HfZr2Ti3N6 in Cm, #8 (-1.5% isotropic strain within the (001) plane) was studied in r²SCAN, where its a-axis lattice constant equals 15.91 Å, its unit-cell parameter b equals 3.079 Å, its unit-cell parameter c equals 5.472 Å, its calculated density equals 7.735 g/cc, its average nearest-neighbor distance equals 2.152 Å and its shortest N–neighbor distance in the first coordination shell equals 2.098 Å.
BaHg2As2 in I4/mmm, #139 was studied in GGA-PBEsol, where its a-axis lattice constant equals 4.541 Å, its unit-cell parameter c equals 12.34 Å, its calculated density equals 8.983 g/cc, its average nearest-neighbor distance equals 2.901 Å, its shortest Hg–neighbor distance in the first coordination shell equals 2.875 Å and its distance from Hg to its farthest first-shell neighbor equals 3.211 Å.
La4Y2O9 in C2/m, #12 (+0.8% isotropic strain within the (001) plane) was studied in GGA-PBE, where its a-axis lattice constant equals 14.01 Å, its unit-cell parameter b equals 3.896 Å, its unit-cell parameter c equals 8.952 Å, its calculated density equals 6.138 g/cc, its average nearest-neighbor distance equals 2.322 Å and its shortest La–neighbor distance in the first coordination shell equals 2.356 Å.
SrCaRu2O6 in I-42m, #121 (-2.4% isotropic strain within the (001) plane) was studied in r²SCAN, where its a-axis lattice constant equals 5.323 Å, its unit-cell parameter c equals 8.115 Å, its calculated density equals 6.151 g/cc, its average nearest-neighbor distance equals 2.066 Å, its shortest O–neighbor distance in the first coordination shell equals 1.947 Å and its distance from O to its farthest first-shell neighbor equals 2.029 Å.